Formula & Symmetry & Case & Functional & Binding energy of a single interstitial H atom [eV] & V(host + one H atom) − V(host) [Å3] & net spin moment change of the simulation cell after inserting one hydrogen atom [μ_B] \\
\hline
Zr2Ti19Al39 & Pmm2 & interstitial H & r2SCAN meta-GGA & 0.97 & 0.3 & 0.26 \\